Simulation summary

At the hybrid DFT (HSE06) level, TiNbCrN$_3$ in P$\bar{3}$m1 shows a net magnetization of 0.40 μB/atom. According to PBE+rVV10L, AlAsS$_2$Se$_2$ in P$\bar{4}$ has a directional harmonic mean hole mass ⟨1/m$_h$*⟩⁻¹ of 0.622 m_0. According to MACE-MPA-0 (machine-learned potential), FeCoNi in I4mm has a cell volume per atom of 11.3 Å3/atom. At the DFT-PBE level, Al$_3$Ga$_3$P$_2$As$_4$ in P$\bar{4}$m2 (1/1 superlattice) (remark: doubtful) shows a conduction-band effective mass of 0.16 m_0. At the PBE+D3(BJ) level, a nanosheet of WSSe (bilayer, 180° twist, S on top of W) shows a bilayer binding energy of 0.552 J m⁻². At the hybrid DFT (HSE06) level, a nanosheet of Sb$_2$Se$_2$Te (2L, θ = 180°, Se atop Se) shows a calculated band gap of 1.06 eV. At the DFT (LDA) level, a nanosheet of carbon (remark: doubtful) shows a work function Φ of 4.48 eV. According to hybrid DFT (HSE06), a nanosheet of stannic sulfide (parallel bilayer, S-on-S stacking) has a calculated min. direct gap of 2.593 eV. At the DFT (r2SCAN) level, InAlO$_3$ in P6$_3$/mmc (remark: doubtful: it includes the strain energy of another functional's geometry) shows an E$_{form}$ of -2.59 eV/atom. At the PBE0@PBE level, a nanosheet of gallium monotelluride (parallel-stacked bilayer with Te in the hollow position) (remark: doubtful) shows an ionisation energy of 5.43 eV. At the DFT-PBEsol level, a nanosheet of HgGeSe$_2$ (bilayer, 180° twist, Se on top of Hg) (remark: doubtful) shows a work function Φ of 5.59 eV. At the SCAN level, a nanosheet of plumbous iodide (two monolayers stacked with a 180° twist, iodine above deeper-lying iodine) shows a calculated band gap of 2.73 eV.